DFT results

Calculations on trigonal ZnCd5S5Te in P3m1 with B3PW91 yield a calculated energy gap between occupied and unoccupied states of 0.981 eV.
With HSE, we obtain for the (100) monoclinic Cu5Mg surface in C2/m (3.9 Å thick film) a density of states N(E) averaged over approximately E_F ± 0.2 eV of 0.268 states/eV per atom.
With GGA-PBEsol, we obtain for a neutral Al vacancy (site 4 of 5) in Ga2Al5PAs6 in Cm (28-atom cell) a mean radial shift ⟨Δr⟩ of the defect's first neighbours (negative if inward) of -0.237 Å and a maximum change in position of a host atom of 0.447 Å.
With GGA-PBEsol, we obtain for LaYZnAl in F-43m a density of states N(E) averaged over approximately E_F ± 0.4 eV of 0.789 states/eV per atom.
Calculations on monoclinic ZrMgK2S4 in P2/m with PET-MAD-S 1.6 (machine-learned potential) yield an E_form of -1.76 eV atom⁻¹.
With r²SCAN, we obtain for a Zn dopant on a Ga site (ZnGa) (site 2 of 2) in orthorhombic Ga4BaO7 in Pmn21 (sublattice concentration 1/16) a unit cell dimension a of 13.09 Å, a b lattice parameter of 5.239 Å, a cell length c of 4.987 Å, a mean distance between the dopant and its 4 nearest neighbours of 1.916 Å and a volumetric strain based on volume per atom of -0.089 %.
Calculations on Mg4SnGeO8 in F-43m with PBEsol+D3(BJ) (remark: doubtful: it includes the strain energy of another functional's geometry) yield an E_form of -2.41 eV atom⁻¹.
With PET-OMat-S (machine-learned potential), we obtain for the (110) tetragonal Zn3Zr2Hf surface in P4/mmm (11.6 Å thick film) a surface energy of 1.57 J/m2.
Calculations on the (100) tetragonal Si4CGe3 surface in I-42m (10.5 Å thick film) with r²SCAN yield an electron affinity (EA) of 4.69 eV.
Calculations on Co2PdNi3 in C2/m with GGA-PBEsol yield a magnetic moment per atom of 0.95 μB per atom.
With DFT-LDA, we obtain for the (100) orthorhombic HgP2 surface in Pna21 (14.7 Å thick film) a calculated lowest direct band-gap energy E_dir of 1.562 eV.
Calculations on a neutral As antisite on the Sb site (AsSb) (site 5 of 5) in monoclinic Al6AsSb5 in Cm (vs. pure elements, 48 atoms/cell) with r²SCAN yield an E_form of -0.53 eV.
Calculations on monoclinic Sn2VO6 in C2/m with LAK yield a magnetic moment per atom of 0.11 μB per atom.
With r²SCAN, we obtain for tetragonal In3Sc2La in P4/mmm a V/N of 25.0 Å^3/atom.
With r²SCAN, we obtain for the (110) surface of Sr5MgIn4 in P4/mmm (11.4 Å film) a calculated VBM–CBM gap of 0.00 eV.
With MACE-MPA-0 (machine-learned potential), we obtain for Pb2Sb2O4ICl in Amm2 a Hill-averaged shear modulus G_H of 9.27 GPa, a VRH Young's modulus of 25.74 GPa, a highest Gamma-point phonon wavenumber of the calculated cell of 531.9 cm⁻¹, a mixing enthalpy with respect to Cmcm PbSbO2I and Cmcm PbSbO2Cl of 9.090 meV atom⁻¹, a ν (Hill average) of 0.389 and a longitudinal wave velocity of the polycrystalline aggregate of 2.733 km s⁻¹.